Computed values

When Rh replacing Ga in hexagonal GaN (charge -1, spin 3/2, about C3v symmetry, nucleus: N with 4 Ga at 1.95 to 1.96 Å, 3.24 Å from the atom with the most spin) is calculated with PBEsol on HSE06 geometries, the isotropic hyperfine parameter A_iso of ¹⁴N is 2.68 MHz, the ¹⁴N dipolar HFCC A_dip (A∥ = A_iso + 2A_dip) is 0.19 MHz, the ¹⁴N nuclear quadrupole coupling constant is 0.00 MHz and the net spin within the atom's Voronoi cell is 0.018 electrons.
When Cd replacing Al in wurtzite AlN (charge 0, spin 1/2, about C3v symmetry, nucleus: N with 3 Al at 1.83 to 1.87 Å and 1 Cd at 2.12 Å, 3.49 Å from the atom with the most spin, mean of 3 alike) is calculated with DD-PBE0 on HSE06 geometries, the isotropic hyperfine parameter A_iso of ¹⁴N is 1.26 MHz, the ¹⁴N dipolar HFCC A_dip (A∥ = A_iso + 2A_dip) is 3.14 MHz, the ¹⁴N nuclear quadrupole coupling constant is 1.22 MHz and the net spin within the atom's Voronoi cell is 0.059 electrons.
When C on B's site next to interstitial H in BN (F-43m) (charge +1, spin 1/2, about C3v symmetry, nucleus: N with 1 H at 1.04 Å and 3 B at 1.53 Å, 2.31 Å from the atom with the most spin) is calculated with PBEsol on HSE06 geometries, the isotropic hyperfine parameter A_iso of ¹⁴N is 30.1 MHz, the ¹⁴N dipolar HFCC A_dip (A∥ = A_iso + 2A_dip) is 12.7 MHz, the ¹⁴N nuclear quadrupole coupling constant is 0.65 MHz and the net spin within the atom's Voronoi cell is 0.179 electrons.